Calculated properties

Crystal, Space group, Case, Method, Remark, Result
B2NSb, -, sheet, DFT (PBEsol), without LO-TO splitting, ω_max(Γ) 1131 cm^-1
C14H14Cl2ZnN2O, "P-1, no. 2", -, HSE06+D3, doubtful, CBM effective mass 5.24 m_e
TaTiSi3C5, "Cm, no. 8", -, r2SCAN meta-GGA, -, atomic volume 11.6 Å³ per atom
wolframite-type nickel molybdate, "P2/c, no. 13", 20 GPa, DFT (PBEsol), -, atomic volume 9.3 Å³ per atom
Ca2Al2S2Se3, "P-3m1, no. 164", -, rev-vdW-DF2, -, ΔH_f -1.51 eV per atom
CuAu2Sn4, "R-3m, no. 166", -, optPBE-vdW, -, average DOS within approximately ±0.2 eV of the Fermi level 0.411 states/eV per atom
Rb2AlGaS4, "C2, no. 5", -, DD-r2SCANH, doubtful: the cell may not be fully relaxed, theoretical minimum direct band gap 5.459 eV
C4H20Cl6Ir2O6, "P-1, no. 2", uniaxially strained by -1.5% along [100], r2SCAN+rVV10+SOC, -, theoretical band-gap energy 2.34 eV